## SnGe (I-4m2), +0.8% biaxial strain in the (001) plane
DFT-PBEsol results
average DOS within approximately ±0.2 eV of the Fermi level: 0.121 states/eV per atom
strain energy per atom: 0.779 meV per atom
average in-plane stress (tensile positive): 0.614 GPa